formula	space group	case	method	result
SrGaGe	P6_3/mmc	-	r²SCAN	bulk modulus B0 51 GPa
Si(PO4)(OH)	P21/c	-	r2SCAN+rVV10	E_f -2.38 eV per atom
NbCoAl	Cmcm	-	PBEsol	E_f -0.38 eV per atom
Sc4PdZn3	P4/mmm	(110) surface	r²SCAN	E_surf 1.41 J/m2
triarsenic acid (H5As3O10)	P-1	-	r2SCAN+rVV10	bulk modulus B0 32 GPa
WC-type ZrSe	P-6m2	-	r²SCAN	E_f -1.55 eV per atom
LuTaC2	R-3m	-	r²SCAN	magnetic moment 0.00 μB per atom
BaAgP	P6_3/mmc	-	r2SCAN+rVV10	bulk modulus B0 59 GPa